At the r2SCAN level, AlGa$_{3}$Ir$_{4}$Y$_{2}$ in P-4m2 shows a calculated band gap with spin-orbit coupling of 0.00 eV.
According to r2SCAN, Cl$_{6}$CuPdTl$_{2}$ in I4/mmm has a calculated band gap with spin-orbit coupling of 0.00 eV.